cubic Ba3LaB24 (space group Im-3m, no. 229) by r2SCAN -> atomic volume 10.8 Å³/atom
tetragonal VFe2Co3Pd6 (space group P4/mmm, no. 123) by r2SCAN -> incompressibility 185 GPa
orthorhombic Ba2Lu2Se5 (space group Cmc21, no. 36), (010)-oriented surface by r2SCAN -> γ_surf 0.45 J m⁻²
cubic ScPd2Cd (space group Fm-3m, no. 225) by r2SCAN -> calculated density 8.92 g cm⁻³, atomization energy per atom 4.07 eV atom⁻¹, total DOS at the Fermi energy 0.565 per eV per atom
Sc7TiP8 (space group Fm-3m) by r2SCAN -> incompressibility 108 GPa
orthorhombic Ac3GeSe2 (space group Immm, no. 71), (103)-oriented surface by r2SCAN -> γ_surf 0.60 J m⁻²
monoclinic Li4Sc3Zr7Ir8Cu3Sn6Sb4 (space group Cm, no. 8) by HSE06 -> bulk modulus calculated with the HSE06 hybrid functional 141 GPa, shear modulus calculated with the HSE06 hybrid functional 72 GPa, HSE06 Young's modulus 185 GPa
La3GaN (space group Pm-3m) by r2SCAN -> atomic volume 26.1 Å³/atom